Calculated properties

Task: estimate the r²SCAN result for Ru at the Σ9 symmetric tilt boundary with GB plane (114) and tilt axis [1$\bar{1}$0] in bcc Mo (substituting for Mo 2.6 Å from the boundary plane, one solute atom per 0.84 nm²) (remark: this method missed its lab check).
Answer: energy change on moving the solute from a substitutional site in bulk Mo to the segregation site -0.30 eV